DFT results

PdAg₃ [P6₃/mmc], Ag_Pd⁰ defect, in the palladium-rich limit, using a cell of 24 atoms by r2SCAN+SOC (remark: doubtful: it includes the strain energy of another functional's geometry) => ΔE_f 0.28 eV
Tl2WBr6 [I4/m], (101) surface, 11.7 Å film by BEEF-vdW => D(E) averaged from about 0.2 eV below to about 0.2 eV above E_F 1.276 states/eV per atom
Y₂PdGa [P4/mmm] by PET-OMat-S (machine-learned potential) => lowest zone-center optical phonon frequency (negative if imaginary) 84.98 1/cm
MgCdO₂ [Pmmn] by MS0 => harmonic average of the effective mass of holes over crystal directions 1.259 m₀
MoVSe₂Te₂ [Pm], sheet, layer count 3 by r2SCAN+rVV10 => average nearest-neighbor distance 2.569 angstrom, thickness d from the bottommost to the topmost atom 16.99 angstrom, average layer spacing d_avg 6.791 angstrom
NiBiO₄ [I4₁md] by PBEsol+DMFT => largest long-lived d-shell local moment in the paramagnetic state 0.831 μ_B, max. d-shell μ_inst 1.383 μ_B
Co₂PdNi [P6̄m2], Cᵢ⁰ defect, 36-atom simulation cell by DFT (PBEsol) (remark: doubtful) => cell spin magnetic moment 37.76 μ_B
TaAl₆ (101) surface [I4/mmm], film thickness 8.4 Å by r2SCAN+SOC => γ_surf 1.48 J/m2